Calculated properties

* CdHgS2 in P3m1, #156, under biaxial strain of -0.75% in the (0001) plane: PBE0@PBE calculated band gap Eg 1.87 eV
* BaSrHfZrO6 in F-43m, #216, (001) biaxial strain, ε∥ = +2%, ε⊥ = 0: PBE calculated band gap Eg 3.26 eV
* La2FeAlO6 in P4/mmm, #123: SCAN calculated band gap Eg 0.00 eV
* ZrSi5N8 in R-3m, #166: GFN1-xTB (tight binding) calculated band gap Eg 1.29 eV
* α-GaAsO4 in P3121: RPBE calculated band gap Eg 3.23 eV
* CuAu-I ordered InGaAs2 in P-4m2, #115: PBE0 calculated band gap Eg 1.31 eV; vs lab value: Ga0.5In0.5As (alloy, F-43m): band gap = 0.72 eV (polycrystal, 300 K, direct, n = 5e16 to 2.5e18 cm-3, photoconductivity)
* BaMgSe2 in R-3m, at 6 GPa: GW (G₀W₀@PBEsol) calculated band gap Eg 2.49 eV
* AgAlAs2P2 in C2: HSE06@PBE calculated band gap Eg 1.66 eV